compound & symmetry & system & theory & remark & defect formation energy [eV] & measured \\
\hline
AgCu8NiPt2 & P2/m & neutral copper vacancy (V_Cu) (site 5 of 5), 24-atom cell, from the pure elements & r2SCAN+SOC & doubtful: it includes the strain energy of another functional's geometry & 1.43 & - \\
Ca2La4As3N2 & I4/mmm & neutral As vacancy (8-fold site), 33-atom cell, from the pure elements & HSE06 hybrid DFT & doubtful: it includes the strain energy of another functional's geometry & 4.31 & - \\
Ga2La2Zn & C2/m & neutral hydrogen at an interstitial site (H_i), 30-atom cell, from the pure elements & GGA-PBEsol & - & -0.94 & - \\
ordered ZrW0.5Mo0.5C2 & P2/m & neutral zirconium antisite on the tungsten site (Zr_W), 32-atom cell, from the pure elements & GGA-PBEsol & - & -1.47 & - \\
Al4Cu3Pt2 & P2/m & neutral copper vacancy (V_Cu) (next to 5 Al, 2 Cu and 3 Pt), 36-atom cell, from the pure elements & MACE-MPA-0 (machine-learned potential) & - & 0.45 & - \\
In6Mg2Sr & Immm & neutral indium vacancy (V_In) (5-fold site), 36-atom cell, from the pure elements & GGA-PBEsol & doubtful: a label or description may not fit the structure that was computed & 0.64 & - \\
Ge4Ir5Sr2 & Fmmm & neutral iridium vacancy (V_Ir) (site 2 of 3), 33-atom cell, from the pure elements & PET-OMat-S (machine-learned potential) & - & 0.84 & - \\
cubic diamond (carbon) & - & neutral single vacancy (V_C), 54-atom cell, from the pure elements & r2SCAN meta-GGA & - & 6.43 & C (graphite, P63/mmc): vacancy formation energy 7 eV \\
WRuO4 & Cmmm & neutral Ru-on-W antisite, 24-atom cell, from the pure elements & DFT-LDA & doubtful: it includes the strain energy of another functional's geometry & 2.72 & - \\
Ag2Al & Cm & neutral Al-on-Ag antisite (site 4 of 4), 36-atom cell, Al-rich & r2SCAN+D4 & - & 0.05 & - \\
MgCe2Si2 & P4/mbm & neutral Ce vacancy, 30-atom cell, from the pure elements & GGA-PBEsol & - & 3.23 & - \\
Cu3MoTi4 & P4/mmm & neutral molybdenum vacancy (V_Mo), 32-atom cell, from the pure elements & r2SCAN meta-GGA & - & 2.06 & - \\
CrO4ScZn & Imma & neutral zinc antisite on the scandium site (Zn_Sc), 28-atom cell, from the pure elements & optB88-vdW & doubtful: it includes the strain energy of another functional's geometry & 5.84 & - \\
C7GeSi7Sn & Cm & neutral silicon antisite on the carbon site (Si_C) (site 2 of 7), 48-atom cell, from the pure elements & HSE06 hybrid DFT & doubtful: it includes the strain energy of another functional's geometry & 2.94 & - \\
Al5GaP3Sb3 & Pmm2 & neutral aluminum vacancy (V_Al) (next to 4 P), 24-atom cell, from the pure elements & GGA-PBEsol & doubtful & 4.22 & - \\
ordered TaW1.5Mo0.5N3 & P3m1 & neutral nitrogen vacancy (V_N) (next to 3 Mo and 1 W), 48-atom cell, from the pure elements & PET-OMAD-S (machine-learned potential) & - & 1.17 & - \\
Pd4Rh & R-3m & neutral palladium vacancy (V_Pd) (next to 9 Pd and 3 Rh), 35-atom cell, Pd-rich & SevenNet-0 (machine-learned potential) & - & 1.03 & - \\
NiSiZr & Pnma & neutral nickel self-interstitial (Ni_i), 24-atom cell, from the pure elements & SevenNet-0 (machine-learned potential) & - & 1.23 & - \\
IrV3Zr2 & P63/mmc & neutral vanadium antisite on the iridium site, 36-atom cell, from the pure elements & GGA-PBEsol & - & 2.49 & - \\
As4Ga7PSb2 & C2 & neutral antimony vacancy (V_Sb) (site 1 of 2), 28-atom cell, from the pure elements & HSE06 hybrid DFT & doubtful: it includes the strain energy of another functional's geometry & 2.90 & - \\
CdO & Fm-3m & neutral O interstitial, 32-atom cell, O-rich & r2SCAN meta-GGA & - & 1.67 & - \\
Ni3RuSi4Ti4 & Pm & neutral silicon antisite on the titanium site (Si_Ti) (site 2 of 4), 24-atom cell, from the pure elements & PET-OMAD-S (machine-learned potential) & - & 2.27 & - \\
AsAuTe & Pnma & neutral arsenic self-interstitial (As_i), 24-atom cell, from the pure elements & GGA-PBEsol & - & 0.87 & - \\
Pb3SSe4Sn2 & I4/mmm & neutral selenium antisite on the lead site (Se_Pb) (next to 6 Se), 30-atom cell, from the pure elements & vdW-DF-cx & doubtful: it includes the strain energy of another functional's geometry & 2.22 & - \\
In3Te3Y10 & P-62m & neutral tellurium vacancy (V_Te), 32-atom cell, from the pure elements & SG4 & doubtful: it includes the strain energy of another functional's geometry & 4.31 & - \\
K5AuI4 & I4/mmm & neutral Li interstitial, 30-atom cell, from the pure elements & GGA-PBEsol & - & 0.77 & - \\
Pd3Te2 & R32 & neutral palladium vacancy (V_Pd), 35-atom cell, Pd-rich & GGA-PBEsol & - & 1.08 & - \\
ordered Ba0.5Ca0.5N2 & C2 & neutral calcium antisite on the barium site (Ca_Ba), 24-atom cell, from the pure elements & r2SCAN+SOC & doubtful: it includes the strain energy of another functional's geometry & 0.34 & - \\
CuGeAsSe & R3m & neutral Cu-on-As antisite, 28-atom cell, from the pure elements & GGA-PBEsol & - & 1.06 & - \\
ordered InP0.5Sb0.5 & P-3m1 & neutral indium antisite on the phosphorus site (In_P) (site 2 of 2), 36-atom cell, from the pure elements & r2SCAN+SOC & doubtful & 0.71 & - \\
HfMg2Sc3 & P4/mmm & neutral scandium self-interstitial (Sc_i), 24-atom cell, from the pure elements & GGA-PBEsol & doubtful & 3.12 & - \\
GaMg14Sn & P-6m2 & neutral gallium antisite on the magnesium site (Ga_Mg) (next to 12 Mg), 32-atom cell, from the pure elements & SG4 & doubtful: it includes the strain energy of another functional's geometry & -0.39 & - \\